DFT results

hybrid DFT (HSE06) predicts that a neutral W-on-Mo antisite (next to 12 Al) in WMo3Cu2Al10 [Cmmm] (32-atom cell, from the pure elements) (remark: doubtful: it includes the strain energy of another functional's geometry) has a defect formation enthalpy ΔHf of 0.6 eV.

DFT (r2SCAN) predicts that the (110) surface of CaAuGa [C2/m] (7.8 Å film) has a density of states within about 0.2 eV of the Fermi energy of 0.665 states/eV per atom.

DFT (r2SCAN) gives a neutral Zr-on-In antisite defect (Zr_{In}) in C2InSZr4 [P-6m2] (supercell size: 32 atoms) an average outward relaxation of the first-neighbor shell around the defect of 0.004 Å and a max. displacement of host atoms of 0.039 Å.

In experiments on Si2Ti (Fddd), the work function is 4.1 eV. HISS gives the C40 Si2Ti (11-20) surface (film 6.2 angstroms in thickness) a work function Φ of 4.1 eV.

r²SCAN+rVV10 gives ErScP2O8 [I-4m2] a total magnetic moment per atom of 0.2 μ_B/atom.

MACE-MPA-0 (machine-learned potential) predicts that CaGeO6Se [P312] (remark: without LO-TO splitting) has a highest Γ-point phonon frequency of 679 cm^-1.

hybrid DFT (HSE06) predicts that Hg5Te6Zn [P31m] has a calculated band-gap energy of 0.3 eV.

SevenNet-l3i5 (machine-learned potential) gives HgP2 [Pna21] a B0 of 59 GPa.

HISS predicts that a (311)-oriented film of NiSi2 (~15 Å thick, outermost Si replaced by Sn) has a density of states within about 0.2 eV of the Fermi energy of 0.137 states/eV per atom.

DFT (r2SCAN) predicts that the MgPt2SrZn (100) surface [I-4m2] (film 4.2 angstroms in thickness) has a γ_surf of 1.0 J m⁻².

DFT (r2SCAN) gives a (010)-oriented film of Pd2S2Y7 (~15 Å thick, indexed on the ordered crystal's axes) a density of states within about 0.2 eV of the Fermi energy of 0.958 states/eV per atom.

r²SCAN-L gives a nanosheet of Bi2SbScSe6 [Cm] (N = 2 layers) an electron band mass of 0.24 m_0.

SevenNet-l3i5 (machine-learned potential) predicts that CoPt2Ni4 [R3m] (remark: without LO-TO splitting) has a highest Γ-point phonon frequency of 329 cm^-1.

hybrid DFT (HSE06) predicts that a (100)-oriented film of C4MoW3 (t_film ≈ 7 Å, surface ∥ parent {11-20}_hex, Nb replacing the outermost Mo) (remark: doubtful) has a density of states within about 0.2 eV of the Fermi energy of 0.323 states/eV per atom.

DFT (r2SCAN) gives Ba3Nb2O9Y [P-3m1] a density of states within about 0.4 eV of the Fermi energy of 0.232 states/eV per atom.

hybrid DFT (HSE06) predicts that the (110) surface of NbW2Mo [Fm-3m] (4.5 Å film) (remark: doubtful: it includes the strain energy of another functional's geometry) has a γ_surf of 3.2 J m⁻².